Y2Pt4Ga3Si (space group C222) | DFT-PBEsol (remark: doubtful: it relaxed to a cell whose proportions differ from the given one's by over 8%) | density of states within about 0.4 eV of the Fermi energy: 0.431 states/eV per atom
RuNiSi (space group Pnma), (100) surface, 8.2 Å film | DFT-HSE06 | computed band gap Eg: 0.00 eV
MgPb4S2Se3 (space group R3m), (11-20) surface, 4.2 Å film | DFT-r2SCAN (remark: doubtful: the cells may differ in a second way, such as a distortion that only some of them made, so their differences needn't come from the stated change) | CBM depth below vacuum: 2.86 eV
Ge₂Hf₂Ta (space group P4/mbm, tetragonal), neutral Ta monovacancy (V_Ta), 30-atom supercell, referenced to the pure elements | DFT-PBEsol | ΔEf: 2.69 eV
NiO₃Si (space group C2/c, monoclinic), (001) surface, film 7.3 angstroms in thickness | DFT-r2SCAN (remark: doubtful: the cells may differ in a second way, such as a distortion that only some of them made, so their differences needn't come from the stated change) | surface formation energy: 1.41 J/m²
As14Au2Te19 (space group P1), far pair | DFT (LDA) (remark: doubtful: it includes the strain energy of another functional's geometry) | pair interaction energy E_int (negative values indicate attraction): 0.075 eV
Al₉NiPt₅ (space group R3, rhombohedral) | MACE-MPA-0 (machine-learned potential) | polycrystalline shear wave velocity: 2.869 km s⁻¹ | Debye temperature (elastic): 380.0 K
S₃Ta₂Te₃W (space group Cm, monoclinic) | PET-MAD-S 1.6 (machine-learned potential) (remark: doubtful: it includes the strain energy of another functional's geometry) | formation energy: -0.67 eV atom⁻¹
F₄O₂Rb₂Te (space group I4/m, tetragonal), (101) surface, film 10.2 angstroms in thickness | DFT-HSE06 | surface formation energy: 0.10 J/m²
FeCoGa2 (space group P4/mmm) | DFT-r2SCAN | density of states within about 0.4 eV of the Fermi energy: 0.740 states/eV per atom | spin polarisation in the vicinity of the Fermi level: -40.01 % | highest spin magnetic moment among all atomic sites: 2.364 μB
Ag₂In₃SnZr₂ (space group Fmmm, orthorhombic) | MS-PBEl | density of states within about 0.4 eV of the Fermi energy: 0.351 states/eV per atom
K5SrNa2Ag4As4 (space group P1), far pair | BEEF-vdW | computed maximum bandgap in the neighbourhood of the Fermi energy: 0.892 eV | computed HOMO-LUMO gap: 0.000 eV
CdSn₂Te₃ (space group I4/mmm, tetragonal) | DFT-PBEsol | density of states within about 0.2 eV of the Fermi energy: 0.200 states/eV per atom
ClFRb (space group I4/mmm, tetragonal) | MS-PBEl (remark: doubtful) | directional harmonic mean hole mass ⟨1/mh*⟩⁻¹: 4.893 m0
SnBr2 (space group P-3m1) | DFT-HSE06 | computed band gap Eg: 2.61 eV; vs experimental value: SnBr2 (Pnma): band gap = 3.4 eV
N₆TiY₅ (space group C2/m, monoclinic), (010) surface, film 10.1 angstroms in thickness | DFT-HSE06 | computed band gap Eg: 0.00 eV